DFT results

r2SCAN on HSE06 geometries gives Sn on Hf's site next to interstitial Cu in monoclinic HfO2 in P21/c (charge +2, spin 1/2, about C1 symmetry, nucleus: O with 1 Cu at 1.90 Å and 3 Hf at 2.13 to 2.20 Å, 1.9 Å from the atom with the most spin) a quadrupole coupling eQVzz/h of ¹⁷O of -3.48 MHz and a net spin on the atom (in its Voronoi cell) of 0.102 electrons.
r2SCAN+rVV10 on rev-vdW-DF2 geometries predicts that an ordered monolayer of the amine C18H39N (R-NH2 → RNH2*, R = octadecyl) on clean β-Mo2N(001) (packing density 3.69 molecules/nm², 2 per supercell) (remark: not checked against measurements; r2SCAN+rVV10's magnetism here may be an artefact) has a work function of the uncoated surface of 3.80 eV.
HSEsol gives Nb on Sn's site next to Zn on Sn's site in rutile SnO2 in P42/mnm (in its lowest form at each charge) (remark: not checked against measurements) a relaxation volume (charge +1, Fermi level at the valence band top) of 0.6 Å³ and a relaxation volume (charge +1, Fermi level at the conduction band bottom) of 9.2 Å³.
optB88-vdW//rev-vdW-DF2 gives the reaction Mo((CH3)3CN)2(N(CH3)2)2* → Mo(CH3C(CH2)(CH3)N)((CH3)3CN)(N(CH3)2)2* + H* on Si-terminated tetragonal MoSi2(112) precovered with 19.4 Mo per nm² (1.65 nm² cell) (remark: the same calculation in rev-vdW-DF2 missed its lab check on clean surfaces' barriers; the clean surface was searched harder than the layer; it binds differently on the clean surface) an energy of the transition state less that on the clean surface, both relative to the gas of -4.17 eV.
HSE06 gives Al-for-Zr substitution in the TiN(001)/a-ZrO2/TiN(001) stack (excess O: 5.2 nm⁻²) (2.5 Å from the outermost electrode layer at interface 1, site with 1 N + 6 O nearest neighbours, areal density 8.6×10¹³ cm⁻²) (remark: one site in one model; includes a wider rearrangement of the stack; only its sign was checked against measurements) a shift of the electron barrier (positive if the effective work function rises) of 0.18 eV.
rev-vdW-DF2 gives an ordered monolayer of the carboxylic acid C12H22O2 (R-COOH → RCOO* + H*, R = undec-10-enyl, H* on a surface anion) on bare wurtzite ZnO(10-10) (3.98 molecules per nm², 2 per cell) (remark: not checked against measurements) a reaction energy per molecule (from the uncoated surface and the gas, negative if favourable) of -2.85 eV and a reaction energy per area (from the uncoated surface and the gas, negative if favourable) of -11.3 eV/nm².
rev-vdW-DF2 with spin-orbit coupling predicts that a bilayer of α-In2Se3-type In2Te3 (fourfold side down) in AbBcA BcCaB stacking (stacking sequence read from the bottom up, capital letters denote anions) (remark: not checked against measurements; rough, as the gap is nearly or fully closed; a layer's own planes slip at some shifts, so it may keep its form only by symmetry) has a valence band maximum relative to the vacuum above (at Γ) of -5.484 eV, a share of the valence band maximum on layer 1 from the bottom of 72 %, a share of the valence band maximum on layer 2 from the bottom of 28 %, a conduction band minimum relative to the vacuum above (at Γ) of -5.468 eV, a share of the conduction band minimum on layer 1 from the bottom of 0.00 % and a share of the conduction band minimum on layer 2 from the bottom of 100 %.
LAK on r2SCAN geometries predicts that BP (F-43m) with O on 6.25% of the P sites (2.7×10²¹ cm⁻³) (periodic array of neutral dopants, at the undoped r2SCAN lattice, site symmetry 3m, no spin-orbit coupling) (remark: not checked against measurements) has a computed band gap of the undoped host of 1.768 eV.
DD-PBE0 predicts that nitrogen incorporated in place of oxygen in an amorphous In-Ga-O network (In-to-Ga ratio of 1 to 5) (O site, first coordination shell in the undefected structure: 3 Ga at 1.84, 1.91, 1.95 Å) (remark: a learned potential made the glass; not checked against measurements, and a related check on crystals missed; one site in one model) has a transition level below conduction band (+1/-1) of 1.79 eV and a transition level above valence band (+1/-1) of 2.48 eV.
HSE06 ΔSCF gives a Si atom (bonded to 2 O at 1.62 to 1.66 Å and 2 Si at 2.37 to 2.42 Å; 3.8 Å from the defect's centre; 2.1 Å into the Si from the interface) at a Si vacancy (charge -1; spin moment 1 μB; 2.1 Å into the Si from the interface) in a stack of SiO2 on Si(001) under 1.5% in-plane biaxial tension (remark: atoms' shifts narrowly missed their lab check; one small model of the interface; the mean of any spin-split line; atoms move off their sites; the frozen core made Si's shifts 12% too large in test molecules) a core-level Si 2p binding-energy shift (relative to the same atom without the defect) of 0.48 eV.
transition-state theory on RPBE//r2SCAN+rVV10 predicts that the reaction F* + H* → HF(g) (recombinative desorption) at facing atoms of two dimer rows (Ge-F and Ge-H) on otherwise clean silicon (001)-(2×1) surface (periodic surface cell, 2.36 nm²) (remark: r2SCAN+rVV10 missed its lab check on barriers; a state with two lone dangling bonds may have a lower, spin-polarized form) has a log10 of the rate constant of crossing the barrier in s⁻¹ (400 °C) of 2.8, a log10 of the rate constant of crossing the barrier in s⁻¹ (600 °C) of 5.3, a log10 of the rate constant of crossing the barrier in s⁻¹ (800 °C) of 6.9 and a log10 of the rate constant of crossing the barrier in s⁻¹ (1000 °C) of 7.9.
r²SCAN gives an O atom (bonded to 4 In at 2.11 to 2.40 Å) in a-InGaZnO (In:Ga:Zn = 3:2:1) (melt-quench model no. 7, without defects) (remark: such values missed their lab check; a learned potential made the glass) a quadrupole coupling C_Q of ¹⁷O of -2.82 MHz and a field-gradient asymmetry η of 0.43.